{"compound": "Al₂Si₂S₃O₃", "space_group": "P1, no. 1", "method": "r²SCAN", "remark": "doubtful: the cell and its end members may not have kept one structure", "ΔE_mix vs. P3̄1m AlSiO₃ and P3̄1m AlSiS₃ [meV per atom]": 119.5}